DFT results

With PBE0-D3(BJ)/SMD//B3LYP-D4, we obtain for the cleavage by aqueous HCl of the Nb–N bond in a NbO(OH)2-NHNbO(OH)2 cluster modeling the oxidized surface of niobium nitride (3 additional explicit water molecules, 1 M preassociated etchant, incoming ligand binds to the metal first) (remark: this method missed its lab check; the change with temperature is unreliable; rough, as its top isn't a saddle; the metal has fewer neighbors than in many solids, so may react far more easily than its film; the metal may hold too few waters; ωB97M-V's barriers on metals are below measured ones; forms with a further bridge, which can be much lower, were left out) a log10 of the Eyring rate constant per bond (s⁻¹) at 80 °C and 1 M preassociated etchant of 9.2.